First-principles data

crystal; symmetry; case; method; remark; result
HfZr2SnO8; I-4; -; DFT-PBEsol; -; computed smallest direct gap 3.765 eV
forsterite (Mg₂SiO₄); Pnma; [100] axis strained uniaxially by -4.5%; PET-OMat-S (machine-learned potential); -; "energy relative to the unstrained cell 11.40 meV/atom; uniaxial stress, positive in tension -7.621 GPa"
tetragonal Sr₃Ta₂SnO₉; P4/mmm; -; MACE-MPA-0 (machine-learned potential); without LO-TO splitting; highest zone-center phonon frequency 621 cm⁻¹
tetragonal SnGeO₂; P4/nmm; (001) plane strained biaxially by +1.5%; r²SCAN+rVV10; -; "energy relative to the unstrained cell 4.380 meV/atom; mean in-plane stress, positive in tension 3.213 GPa"
monoclinic Mn₄Sn₂O₉F₂; C2/m; -; PBE+U; -; "lattice constant a 14.23 Å; lattice constant b 3.821 Å; lattice constant c 10.18 Å; β of the conventional cell 133.1 °"
monoclinic TaNbAsP; Cm; [010] axis strained uniaxially by +1.5%; DFT-PBEsol; -; "longest distance from Ta to its first shell of neighbours 2.625 Å; mean transverse strain -0.485 %"
rhombohedral MgSnO₂; R-3m; -; DFT-PBE; -; formation energy -1.48 eV per atom
tetragonal Hg₆STe₅; P-4m2; -; Stillinger-Weber (force field); -; lowest optical phonon at the zone centre (negative if imaginary) 25.61 cm⁻¹